Formula & Case & Method & Remark & Segregation energy relative to the same defect in bulk NiAl (negative = favourable) [eV] \\
\hline
diffusion of the interstitial C along the Σ5 (210)[001] symmetric tilt grain boundary in CsCl-type NiAl & - & r²SCAN & not checked against measurements & -1.97 \\
diffusion of the Al self-interstitial along the metastable form of the coincidence interface of NiAl(110) with N-terminated wurtzite AlN(000-1) & coincidence-site match of 8:11 surface cells, θ = 12.4°, AlN strain 3.7%, -2.7% & GGA-PBEsol & the same calculation in r2SCAN missed its lab check; an idealized interface; the defect's lowest form includes an antisite, and might come apart; the clean interface may be only metastable & -5.61 \\